DFT results

Calculations on Si_{Al} (next to 1 Cu and 3 Pt) in trigonal PtCu₂Al₆ [#164] (16.7% Si) with PBEsol yield a density of states N(E) averaged over approximately E_F ± 0.4 eV of 0.286 states/eV per atom.

Calculations on trigonal Zr₂AlRu₃ [#164] with PBE yield a calculated bandgap of 0.0 eV.